r²SCAN+rVV10 gives Ba2CuZrTe5 (Cmc21) a ΔE_f of -1.27 eV/atom. r2SCAN gives Au2Sn3 (P63/mmc) a ΔE_f of -0.08 eV/atom. r2SCAN predicts that Hf3PuCe2N6 (C2/m, No. 12) has a ΔE_f of -1.86 eV/atom. r²SCAN+U predicts that NiSr2TeO6 (P21/c, No. 14) has a ΔE_f of -2.23 eV/atom. r2SCAN gives CuNi2Hf2 (P4/mbm, No. 127) a ΔE_f of -0.36 eV/atom. r²SCAN+rVV10 predicts that TiRb2Br4F2 (I4/mmm, No. 139) has a ΔE_f of -2.30 eV/atom. r2SCAN gives Sn3GaPt4Ca2 (P-4m2, No. 115) a ΔE_f of -0.81 eV/atom. r²SCAN+rVV10 predicts that PdAgTe4 (P2/m, No. 10) has a ΔE_f of -0.17 eV/atom.